First-principles data

We ran HSE06 on the (100) face of AuSn<sub>3</sub>Sb (No. 14) (slab thickness = 9.6 Å) and found that its density of states within about 0.2 eV of the Fermi energy is 0.388 states/eV per atom.
We ran rVV10 on V<sub>S</sub><sup>0</sup> (site 4 of 7) in Ta<sub>3</sub>MoS<sub>7</sub>Se (No. 160) (36-site supercell) and found that its average outward displacement of the defect's nearest neighbors is 0.223 Å and its greatest distance moved by any host atom is 0.618 Å.
When the (100) face of In<sub>2</sub>Te (No. 63) (slab thickness = 6.5 Å) is calculated with SCAN+rVV10, the density of states within about 0.2 eV of the Fermi energy is 0.337 states/eV per atom.
We ran r²SCAN+rVV10 on V6MnCo (P4/mmm) and found that its density of states within about 0.4 eV of the Fermi energy is 0.816 states/eV per atom.
When P<sub>O</sub> in CuBiO<sub>2</sub> (No. 71) (sublattice concentration 1/16) is calculated with r²SCAN, the net spin magnetisation per cell is 1 μ_B and the largest atomic spin magnetic moment is 0.220 μ_B.
When MoNi8 (I4/mmm) is calculated with r²SCAN-L, the calculated energy gap is 0.00 eV.
When the (100) face of Ba<sub>2</sub>HgSbBi (No. 36) (slab thickness = 9.8 Å) is calculated with HSE06, the calculated minimum direct energy gap is 1.264 eV.
When SrMgPd4Sn2 (R-3m) is calculated with MACE-MPA-0 (machine-learned potential), the formation energy per atom is -0.68 eV atom⁻¹.
We ran SG4 on Hg<sub>Ga</sub> (site 3 of 3) in YCu<sub>6</sub>Ga<sub>6</sub> (No. 12) (sublattice concentration 1/12) and found that its density of states within about 0.4 eV of the Fermi energy is 0.269 states/eV per atom.
We ran GGA-PBEsol on Ba<sub>i</sub><sup>0</sup> in BaMoSbO<sub>6</sub> (No. 149) (pure-element reservoirs, 27-atom supercell) (remark: doubtful: the cell, or its vacuum, may be too small for this result) and found that its defect formation enthalpy ΔH<sub>f</sub> is 0.89 eV.
We ran r²SCAN+SOC on the (100) face of SnTe<sub>3</sub> (No. 129) (slab thickness = 11.0 Å) (remark: doubtful: it includes the strain energy of another functional's geometry) and found that its surface energy σ is 0.25 J/m2.
We ran HSE12s on KZnSb (No. 187) and found that its calculated largest energy gap near the Fermi level is 1.184 eV and its calculated energy gap between occupied and unoccupied states is 1.184 eV.
When a two-dimensional structure of CrPO<sub>5</sub> (No. 85) (2-layer stack) is calculated with r²SCAN, the E<sub>vac</sub> − E<sub>VBM</sub> is 7.71 eV.
We ran HSE06+SOC on Bi<sub>Te</sub> in Ba<sub>6</sub>S<sub>5</sub>Te (No. 12) (sublattice concentration 1/4) (remark: doubtful) and found that its calculated largest energy gap near the Fermi level is 0.977 eV, its net spin magnetisation per cell is 0.419 μ_B and its maximum absolute local orbital moment is 0.088 μ_B.
We ran PET-MAD-S 1.6+D3(BJ) (machine-learned potential) on In<sub>2</sub>Ga<sub>2</sub>AsSb<sub>3</sub> (No. 38) and found that its formation energy per atom is -0.22 eV atom⁻¹.
When a two-dimensional structure of TiCl<sub>2</sub> (No. 160) (4-layer stack) is calculated with r²SCAN+rVV10, the electron effective mass m* is 1.36 mₑ.
When B<sub>i</sub><sup>0</sup> in Sn<sub>4</sub>As<sub>3</sub>S (No. 65) (32-site supercell) is calculated with AM05, the density of states within about 0.4 eV of the Fermi energy is 0.384 states/eV per atom.
When the (010) face of Ca<sub>2</sub>SiS<sub>4</sub> (No. 70) (slab thickness = 11.9 Å) is calculated with PBEsol+D3(BJ)-ATM, the CBM depth below vacuum is 3.25 eV.
When a two-dimensional structure of O3-CoO<sub>2</sub> (2-layer stack) is calculated with r²SCAN+D3(BJ), the WF is 8.02 eV.
We ran GGA-PBEsol on CoPdNi<sub>2</sub> (No. 187) and found that its a is 2.566 Å, its lattice constant c is 8.173 Å, its mass per unit volume is 10.07 g/cm^3, its ⟨d<sub>NN</sub>⟩ is 2.452 Å and its min. internuclear distance is 2.415 Å.
We ran r²SCAN on a two-dimensional structure of CoI<sub>3</sub> (No. 148) (3-layer stack) and found that its CBM depth below vacuum is 4.67 eV.
We ran HISS on the (100) face of Ag<sub>2</sub>SnTe<sub>3</sub> (No. 36) (slab thickness = 20.2 Å) (remark: doubtful: it includes the strain energy of another functional's geometry) and found that its surface energy σ is 0.15 J/m2.
When V<sub>As</sub><sup>0</sup> (8-fold site) in KBe<sub>4</sub>As<sub>3</sub> (No. 123) (32-site supercell) is calculated with HSE12s (remark: doubtful), the net spin magnetisation per cell is 0.998 μ_B.
We ran r²SCAN on Al<sub>Sn</sub> (14-fold site) in Nb<sub>4</sub>Sn<sub>3</sub> (No. 139) (sublattice concentration 1/15) and found that its a is 3.595 Å, its lattice constant c is 21.08 Å, its average distance from the dopant site to its 14 nearest neighbors is 3.141 Å and its change in cell volume per atom is -0.841 %.